| compound | case | functional | remark | result |
|---|---|---|---|---|
| amorphous oxide with a metal composition of In:Ga:Zn = 1:3:6 | Zn atom (bonded to 4 O; to 5 O without the defect; 3.45 Å from the defect) at an O vacancy with one H 3.7 Å away (charge -1; as H on metal; the missing O was bonded to 1 Ga and 3 Zn; the metals nearest to the vacant site are Ga at 1.3 Å, Ga at 1.7 Å, Zn at 2.3 Å, Zn at 3.3 Å and Zn at 3.4 Å) | HSE06 on r²SCAN geometries | such values missed their lab check; a learned potential made the glass; metals trap two of the electrons, and in HSE06 such forms are almost never as stable as charge +1 | ⁶⁷Zn C_Q -16.2 MHz |
| amorphous gallium-zinc oxide (1:5 Ga:Zn) | Zn atom (bonded to 4 O; 3.56 Å from the defect) at an O vacancy holding one H (charge +1; as H on metal; the missing O was bonded to 5 Zn; nearest metals Zn at 1.9 Å, Zn at 2.3 Å, Zn at 2.3 Å, Zn at 2.4 Å and Zn at 2.7 Å) | HSE06 on r²SCAN geometries | such values missed their lab check; a learned potential made the glass | ⁶⁷Zn C_Q -22.5 MHz |
| non-crystalline InGaZnO$_{4}$ | Zn atom (neighbours O at 1.96, 1.99, 2.12 and 2.43 Å; H at 1.62 Å; nearest metal Ga at 2.78 Å; 1.62 Å from the defect) at an O vacancy with one H 2.1 Å away (charge -1; as H on metal; the missing O was bonded to 1 Ga and 2 Zn; the metals nearest to the vacant site are Zn at 1.4 Å, Ga at 1.6 Å, Zn at 2.8 Å, Zn at 3.4 Å and Zn at 3.6 Å) | DFT (r2SCAN) | such values missed their lab check; a learned potential made the glass; metals trap two of the electrons, and in HSE06 such forms are almost never as stable as charge +1 | ⁶⁷Zn C_Q 19.8 MHz; electric field gradient asymmetry parameter 0.72 |
| amorphous indium-zinc oxide (1:5 In:Zn) | Zn atom (bonded to 4 O; 3.77 Å from the defect) at interstitial H (charge -1; as H on metal; nearest metals Zn at 1.6 Å, Zn at 1.6 Å, Zn at 2.6 Å, Zn at 2.7 Å and Zn at 2.9 Å) | HSE06 on r²SCAN geometries | such values missed their lab check; a learned potential made the glass; the structure isn't a minimum in HSE06; usually not the lowest form at this charge; includes a lasting rearrangement of the glass | ⁶⁷Zn C_Q 34.9 MHz |
| amorphous indium-zinc oxide (1:2 In:Zn) | Zn atom (bonded to 5 O at 2.00 to 2.22 Å), defect-free quenched configuration #7 | DFT (r2SCAN) | such values missed their lab check; a learned potential made the glass | ⁶⁷Zn C_Q 10.5 MHz; electric field gradient asymmetry parameter 0.22 |
| amorphous gallium-zinc oxide (1:2 Ga:Zn) | Zn atom (bonded to 3 O and 1 H; to 4 O without the defect; 1.66 Å from the defect) at interstitial H (charge -1; as H on metal; nearest metals Zn at 1.6 Å, Zn at 1.7 Å, Zn at 2.3 Å, Zn at 2.5 Å and Ga at 2.9 Å) | HSE06 on r²SCAN geometries | such values missed their lab check; a learned potential made the glass; usually not the lowest form at this charge | ⁶⁷Zn C_Q -31.8 MHz |
| amorphous indium-zinc oxide (2:1 In:Zn) | Zn atom (bonded to 4 O; 2.17 Å from the defect) at interstitial H (charge -1; as a hydroxyl; nearest metals Zn at 2.2 Å, In at 2.3 Å, In at 2.4 Å, In at 2.6 Å and Zn at 2.7 Å) | HSE06 on r²SCAN geometries | such values missed their lab check; a learned potential made the glass; it may ionize in a larger cell; metals trap two of the electrons, and in HSE06 such forms are almost never as stable as charge +1; includes a lasting rearrangement of the glass | ⁶⁷Zn C_Q 26.6 MHz |
| amorphous gallium-zinc oxide (1:1 Ga:Zn) | Zn atom (bonded to 5 O; 2.57 Å from the defect) at an O vacancy holding two H (charge +2; as one H on metal and a hydroxyl; the missing O was bonded to 2 Ga and 1 Zn; nearest metals Ga at 1.5 Å, Zn at 2.4 Å, Ga at 2.5 Å, Zn at 3.1 Å and Zn at 3.3 Å) | HSE06 on r²SCAN geometries | such values missed their lab check; a learned potential made the glass | ⁶⁷Zn C_Q 18.1 MHz |
| amorphous oxide with a metal composition of In:Ga:Zn = 2:1:3 | Zn atom (bonded to 4 O; 2.64 Å from the defect) at interstitial H (charge -1; as a hydroxyl; nearest metals Zn at 2.5 Å, In at 2.5 Å, Zn at 2.5 Å, Zn at 2.6 Å and In at 2.7 Å) | LAK on r²SCAN geometries | such values missed their lab check; a learned potential made the glass; it may ionize in a larger cell; metals trap two of the electrons, and in HSE06 such forms are almost never as stable as charge +1 | ⁶⁷Zn C_Q 18.7 MHz |
| amorphous oxide with a metal composition of In:Ga:Zn = 5:1:6 | Zn atom (bonded to 5 O; 3.90 Å from the defect) at an O vacancy (charge 0; the missing O was bonded to 2 In and 2 Zn; nearest metals In at 1.6 Å, In at 1.9 Å, Zn at 2.3 Å, Zn at 2.7 Å and Zn at 2.9 Å) | DFT (r2SCAN) | such values missed their lab check; a learned potential made the glass; the sign means little, as η is near 1 | ⁶⁷Zn C_Q -13.8 MHz; electric field gradient asymmetry parameter 0.99 |
| amorphous In-Zn oxide (In:Zn = 1:3) | Zn atom (bonded to 4 O; 2.49 Å from the defect) at interstitial H (charge -1; as a hydroxyl; nearest metals In at 2.5 Å, Zn at 2.5 Å, Zn at 2.6 Å, Zn at 2.6 Å and Zn at 2.7 Å) | HSE06 on r²SCAN geometries | such values missed their lab check; a learned potential made the glass; it may ionize in a larger cell; metals trap two of the electrons, and in HSE06 such forms are almost never as stable as charge +1; includes a lasting rearrangement of the glass | ⁶⁷Zn C_Q -22.4 MHz |
| amorphous oxide with a metal composition of In:Ga:Zn = 3:1:2 | Zn atom (neighbours O at 1.91, 1.92, 2.00 and 2.03 Å; nearest metal Ga at 2.77 Å; 3.78 Å from the defect) at interstitial H (charge +1; as a hydroxyl; nearest metals Ga at 2.3 Å, In at 2.7 Å, In at 2.7 Å, In at 2.9 Å and In at 2.9 Å) | LAK on r²SCAN geometries | such values missed their lab check; a learned potential made the glass; includes a lasting rearrangement of the glass; the sign means little, as η is near 1 | ⁶⁷Zn C_Q -22.7 MHz; electric field gradient asymmetry parameter 1 |